{"compound": "B1 lead telluride", "system": "under uniaxial strain of +0.5% in the [001] direction", "method": "DFT (PBE)", "strain-induced change in total energy [meV/atom]": 0.278, "uniaxial tensile stress (negative in compression) [GPa]": 0.518}
{"compound": "cubic cesium zirconium iodide", "system": "+1.6% equibiaxial strain in (001), other strain components zero", "method": "DFT-LDA", "strain-induced change in total energy [meV/atom]": 2.368, "average in-plane normal stress (+ tensile, − compressive) [GPa]": 0.548}
{"compound": "In2Ga3N2As3", "space_group": "Imm2", "system": "+0.5% uniaxial strain along [100]", "method": "DFT (PBE)", "strain-induced change in total energy [meV/atom]": 0.163, "uniaxial tensile stress (negative in compression) [GPa]": 0.548}
{"compound": "monoclinic ordered Ba0.5Sr0.5Hf0.5Ti0.5O3", "space_group": "Cm", "system": "under uniaxial strain of +2% in the [001] direction", "method": "PET-MAD-S 1.6 (machine-learned potential)", "strain-induced change in total energy [meV/atom]": 4.143, "uniaxial tensile stress (negative in compression) [GPa]": 4.999}
{"compound": "monoclinic Sc4AlInN6", "space_group": "C2/m", "system": "uniaxial [010] strain of +1%, laterally clamped", "method": "DFT (PBEsol)", "strain-induced change in total energy [meV/atom]": 1.273, "uniaxial tensile stress (negative in compression) [GPa]": 3.986}
{"compound": "rhombohedral Ga7P4As3", "space_group": "R3", "system": "+1% equibiaxial strain in (0001)", "method": "GFN1-xTB (tight binding)", "strain-induced change in total energy [meV/atom]": 1.838, "average in-plane normal stress (+ tensile, − compressive) [GPa]": 1.290}
{"compound": "NbW2MoSi8", "space_group": "Cmmm", "system": "-3% biaxial strain in the (100) plane", "method": "r2SCAN meta-GGA", "strain-induced change in total energy [meV/atom]": 48.12, "average in-plane normal stress (+ tensile, − compressive) [GPa]": -20.18}
{"compound": "trigonal ordered W0.75Mo0.25S1.75Se0.25", "space_group": "P3m1", "system": "+2% equibiaxial strain in (0001)", "method": "MACE-MPA-0+D3(BJ) (machine-learned potential)", "strain-induced change in total energy [meV/atom]": 13.02, "average in-plane normal stress (+ tensile, − compressive) [GPa]": 5.520}